Relaxed structures from a DFT study of these cases, among others:
- the reaction OH(surface) + HBr(g) → Br(surface) + H2O(g) on hydroxylated α-Al2O3(1-102), with 4.1 terminal OH and 4.1 bridging OH per nm², after replacing 0.8 OH per nm² by Br
- the reaction OH(surface) + 1/2 Br2(g) → Br(surface) + 1/2 O2(g) + 1/2 H2(g) on hydroxylated α-Al2O3(1-102), with 4.1 terminal OH and 4.1 bridging OH per nm², after replacing 0.8 OH per nm² by Br
- the reaction OH(surface) + HBr(g) → Br(surface) + H2O(g) on hydroxylated α-Al2O3(1-102), with 4.1 terminal OH and 4.1 bridging OH per nm², after replacing 2.5 OH per nm² by Br
- the reaction OH(surface) + 1/2 Br2(g) → Br(surface) + 1/2 O2(g) + 1/2 H2(g) on hydroxylated α-Al2O3(1-102), with 4.1 terminal OH and 4.1 bridging OH per nm², after replacing 2.5 OH per nm² by Br
- the removal of one surface atom as AlBr3(g) on hydroxylated α-Al2O3(1-102), with 4.1 terminal OH and 4.1 bridging OH per nm², after replacing 2.5 OH per nm² by Br
- the reaction OH(surface) + HBr(g) → Br(surface) + H2O(g) on hydroxylated α-Al2O3(1-102), with 4.1 terminal OH and 4.1 bridging OH per nm², after replacing 5.8 OH per nm² by Br
- the reaction OH(surface) + 1/2 Br2(g) → Br(surface) + 1/2 O2(g) + 1/2 H2(g) on hydroxylated α-Al2O3(1-102), with 4.1 terminal OH and 4.1 bridging OH per nm², after replacing 5.8 OH per nm² by Br
- the removal of one surface atom as AlBr3(g) on hydroxylated α-Al2O3(1-102), with 4.1 terminal OH and 4.1 bridging OH per nm², after replacing 5.8 OH per nm² by Br

They can include metastable forms and reference structures, such as a clean host or a free molecule. Learned potentials proposed many of the starting structures, and made any amorphous part.

The surface at one coverage (Al60Br10H10O90), relaxed in r2SCAN+rVV10 with the first 65 atoms held:
170
Lattice="10.7983 0 0 0.6738 11.2722 0 0 0 33" pbc="T T F"
H 9.309 0.597 2
H 5.128 2.852 2.002
H 0.938 5.106 2
H 7.551 7.364 2.001
H 3.372 9.616 2.002
O 9.184 0.006 2.743
O 5 2.26 2.744
O 0.815 4.515 2.743
O 7.428 6.771 2.744
O 3.245 9.024 2.744
H 6.199 1.309 3.363
H 2.016 3.564 3.362
H 8.631 5.818 3.363
H 4.444 8.073 3.362
H 11.059 10.328 3.363
O 6.59 0.655 4.027
O 2.406 2.909 4.026
O 9.019 5.164 4.027
O 4.834 7.418 4.027
O 0.65 9.673 4.026
O 1.939 0.255 4.116
O 8.552 2.51 4.116
O 4.368 4.764 4.116
O 10.981 7.018 4.116
O 6.796 9.273 4.116
Al 8.48 0.653 4.254
Al 4.296 2.907 4.255
Al 10.91 5.162 4.255
Al 6.725 7.416 4.255
Al 2.541 9.671 4.255
Al 1.013 1.689 4.575
Al 7.627 3.944 4.575
Al 3.443 6.198 4.575
Al 10.056 8.452 4.575
Al 5.872 10.707 4.576
O 10.252 0.896 5.113
O 4.387 1.123 5.067
O 6.068 3.15 5.114
O 0.202 3.378 5.067
O 1.883 5.405 5.114
O 6.816 5.633 5.067
O 8.497 7.659 5.114
O 2.631 7.887 5.067
O 4.312 9.914 5.114
O 9.245 10.141 5.067
Al 2.867 0.288 5.807
Al 9.481 2.543 5.807
Al 5.297 4.797 5.807
Al 1.112 7.052 5.807
Al 7.726 9.306 5.807
Al 6.195 1.466 5.877
Al 2.01 3.721 5.877
Al 8.624 5.976 5.878
Al 4.439 8.23 5.877
Al 11.053 10.484 5.877
O 7.992 1.322 6.22
O 1.82 1.793 6.235
O 3.807 3.576 6.22
O 8.433 4.047 6.235
O 10.421 5.831 6.22
O 4.249 6.301 6.235
O 6.236 8.085 6.22
O 10.862 8.556 6.235
O 2.051 10.34 6.22
O 6.678 10.811 6.236
O 10.103 2.16 7.547
O 5.923 4.411 7.524
O 1.712 6.657 7.534
O 8.341 8.915 7.54
O 4.143 11.163 7.547
O 5.482 1.714 7.558
O 1.303 3.962 7.566
O 7.939 6.247 7.559
O 3.726 8.487 7.556
O 10.361 10.743 7.557
Al 8.591 0.92 7.906
Al 1.115 2.06 7.936
Al 4.397 3.175 7.901
Al 7.728 4.326 7.927
Al 11.028 5.432 7.896
Al 3.52 6.557 7.92
Al 6.831 7.693 7.905
Al 10.149 8.835 7.922
Al 2.659 9.948 7.901
Al 5.947 11.072 7.925
O 7.086 0.095 8.63
O 1.24 0.351 8.649
O 7.852 2.607 8.613
O 3.644 4.834 8.558
O 5.332 6.854 8.571
O 1.162 9.102 8.608
O 6.081 9.367 8.606
O 2.908 2.326 8.654
O 9.538 4.629 8.651
O 10.291 7.133 8.661
Al 6.348 1.772 9.319
Al 9.66 2.909 9.32
Al 5.459 5.171 9.276
Al 1.291 7.418 9.33
Al 4.596 8.52 9.321
Al 7.874 9.635 9.332
Al 3.006 0.623 9.398
Al 2.2 4.002 9.365
Al 8.776 6.333 9.355
Al 11.244 10.776 9.356
O 4.818 0.544 9.728
O 9.462 0.968 9.68
O 5.292 3.233 9.654
O 7.286 5.087 9.672
O 1.098 5.481 9.674
O 3.072 7.285 9.694
O 7.691 7.755 9.733
O 9.698 9.576 9.682
O 3.532 9.986 9.73
O 0.66 2.81 9.754
O 4.707 5.39 10.891
O 5.186 8.034 10.935
O 6.914 1.343 11.006
O 8.932 3.208 10.991
O 2.771 3.611 11.036
O 7.215 9.933 11.005
O 1.048 10.2 10.982
O 2.301 0.854 11.15
O 9.419 5.912 11.095
O 0.553 7.645 11.18
Al 8.736 1.278 11.315
Al 4.615 3.633 11.309
Al 7.862 4.665 11.332
Al 0.408 5.648 11.294
Al 10.311 9.262 11.349
Al 5.478 0.105 11.377
Al 3.876 6.898 11.382
Al 2.834 10.147 11.446
Al 1.254 2.353 11.479
Al 6.83 8.077 11.511
O 2.995 8.429 12.138
O 10.489 1.628 12.186
O 4.736 2.005 12.189
O 6.424 3.821 12.185
O 7.172 6.358 12.17
O 9.569 10.836 12.177
O 0.36 4.141 12.314
O 2.044 5.94 12.274
O 8.958 8.393 12.269
O 4.54 10.721 12.337
Al 1.6 7.621 12.688
Al 3.268 1.204 12.838
Al 6.507 2.019 12.888
Al 9.642 3.226 12.875
Al 8.828 6.657 12.871
Al 8.061 9.974 12.872
O 6.192 0.133 13.125
O 8.316 1.863 13.063
O 2.121 2.504 13.115
O 8.613 4.714 13.139
Al 1.973 4.283 13.24
O 6.628 8.91 13.17
Al 9.715 0.592 13.601
Al 6.761 5.044 13.621
Br 4.502 5.832 13.787
Al 5.461 10.078 13.826
Br 1.591 10.482 13.959
Br 10.853 7.213 14.358
Br 3.868 0.833 15.117
Br 6.386 3.155 15.118
Br 9.035 10.421 15.126
Br 10.258 2.371 15.17
Br 7.709 6.663 15.185
Br 1.957 4.638 15.505
Br 4.467 8.789 15.466

The surface at one coverage (Al60Br10H10O90), relaxed in r2SCAN+rVV10 with the first 65 atoms held:
170
Lattice="10.7983 0 0 0.6738 11.2722 0 0 0 33" pbc="T T F"
H 9.309 0.597 2
H 5.128 2.852 2.002
H 0.938 5.106 2
H 7.551 7.364 2.001
H 3.372 9.616 2.002
O 9.184 0.006 2.743
O 5 2.26 2.744
O 0.815 4.515 2.743
O 7.428 6.771 2.744
O 3.245 9.024 2.744
H 6.199 1.309 3.363
H 2.016 3.564 3.362
H 8.631 5.818 3.363
H 4.444 8.073 3.362
H 11.059 10.328 3.363
O 6.59 0.655 4.027
O 2.406 2.909 4.026
O 9.019 5.164 4.027
O 4.834 7.418 4.027
O 0.65 9.673 4.026
O 1.939 0.255 4.116
O 8.552 2.51 4.116
O 4.368 4.764 4.116
O 10.981 7.018 4.116
O 6.796 9.273 4.116
Al 8.48 0.653 4.254
Al 4.296 2.907 4.255
Al 10.91 5.162 4.255
Al 6.725 7.416 4.255
Al 2.541 9.671 4.255
Al 1.013 1.689 4.575
Al 7.627 3.944 4.575
Al 3.443 6.198 4.575
Al 10.056 8.452 4.575
Al 5.872 10.707 4.576
O 10.252 0.896 5.113
O 4.387 1.123 5.067
O 6.068 3.15 5.114
O 0.202 3.378 5.067
O 1.883 5.405 5.114
O 6.816 5.633 5.067
O 8.497 7.659 5.114
O 2.631 7.887 5.067
O 4.312 9.914 5.114
O 9.245 10.141 5.067
Al 2.867 0.288 5.807
Al 9.481 2.543 5.807
Al 5.297 4.797 5.807
Al 1.112 7.052 5.807
Al 7.726 9.306 5.807
Al 6.195 1.466 5.877
Al 2.01 3.721 5.877
Al 8.624 5.976 5.878
Al 4.439 8.23 5.877
Al 11.053 10.484 5.877
O 7.992 1.322 6.22
O 1.82 1.793 6.235
O 3.807 3.576 6.22
O 8.433 4.047 6.235
O 10.421 5.831 6.22
O 4.249 6.301 6.235
O 6.236 8.085 6.22
O 10.862 8.556 6.235
O 2.051 10.34 6.22
O 6.678 10.811 6.236
O 10.103 2.164 7.542
O 5.919 4.404 7.529
O 1.721 6.668 7.514
O 8.329 8.924 7.547
O 5.49 1.702 7.566
O 1.311 3.961 7.556
O 7.92 6.235 7.556
O 3.736 8.502 7.56
O 10.354 10.747 7.557
O 4.15 11.157 7.558
Al 8.603 0.93 7.909
Al 1.114 2.063 7.934
Al 4.407 3.172 7.903
Al 7.724 4.321 7.928
Al 11.031 5.436 7.898
Al 3.515 6.561 7.916
Al 6.831 7.687 7.897
Al 10.141 8.839 7.919
Al 2.646 9.951 7.898
Al 5.959 11.059 7.933
O 1.247 0.35 8.646
O 2.923 2.33 8.649
O 7.85 2.599 8.618
O 9.525 4.623 8.635
O 3.658 4.841 8.585
O 5.333 6.855 8.589
O 10.259 7.126 8.586
O 1.155 9.122 8.598
O 7.096 0.079 8.659
O 6.086 9.361 8.66
Al 6.363 1.752 9.333
Al 9.662 2.93 9.332
Al 5.462 5.165 9.29
Al 1.256 7.427 9.311
Al 4.556 8.516 9.342
Al 3.026 0.627 9.372
Al 2.183 4.024 9.354
Al 8.811 6.294 9.354
Al 7.898 9.634 9.362
Al 11.241 10.779 9.366
O 1.072 5.478 9.628
O 4.839 0.519 9.733
O 9.478 0.986 9.678
O 0.678 2.797 9.729
O 5.328 3.222 9.667
O 7.28 5.092 9.697
O 3.058 7.305 9.661
O 7.698 7.743 9.701
O 9.703 9.586 9.716
O 3.539 9.997 9.781
O 6.946 1.277 11.025
O 8.914 3.233 10.996
O 2.839 3.571 11.012
O 4.775 5.364 10.957
O 0.537 7.663 10.961
O 5.077 7.987 10.98
O 1.079 10.263 11.005
O 2.334 0.877 11.129
O 9.435 5.909 11.089
O 7.161 9.807 11.166
Al 8.782 1.286 11.323
Al 4.714 3.597 11.338
Al 0.523 5.88 11.347
Al 3.696 6.748 11.312
Al 6.779 7.931 11.285
Al 5.44 0.09 11.406
Al 1.247 2.328 11.441
Al 7.795 4.715 11.405
Al 10.458 9.173 11.366
Al 2.816 10.309 11.473
O 2.24 5.891 11.946
O 4.788 1.944 12.126
O 7.233 6.46 12.149
O 10.518 1.677 12.152
O 0.445 4.19 12.169
O 9.662 10.878 12.168
O 6.435 3.784 12.26
O 9.038 8.439 12.341
O 4.626 10.818 12.439
Al 2.227 4.294 12.69
Al 8.916 6.643 12.731
Al 9.742 3.319 12.784
Al 3.273 1.277 12.893
Al 6.567 1.956 12.86
Al 8.243 9.999 12.855
Br 2.929 8.405 12.968
O 8.38 1.881 13.073
O 2.111 2.558 13.081
O 6.325 0.094 13.17
O 8.557 4.657 13.17
Al 9.815 0.717 13.615
Al 6.946 4.287 14.028
Br 6.308 8.555 14.105
Al 5.559 10.79 14.127
Br 3.987 4.874 14.17
Br 10.709 6.656 14.203
Br 1.857 11.082 14.167
O 4.049 1.048 14.501
O 6.303 2.675 14.538
Br 10.29 2.726 15.126
Br 9.388 10.378 15.076
Al 5.057 2.005 15.617
Br 7.09 5.648 15.822
Br 6.346 11.103 16.521
Br 4.281 3.168 17.36
